compound; symmetry; system; theory; result
cubic Rb2SCl6; Fm-3m; uniaxial ε_[111] = +1%, ε⊥ = 0; PBEsol+D3(BJ); "strain energy 0.292 meV/atom; σ_uniaxial (tensile > 0) 0.370 GPa"
triclinic SeIBr; P1; -; HSE06+D3(BJ); volume 35.1 Å³/atom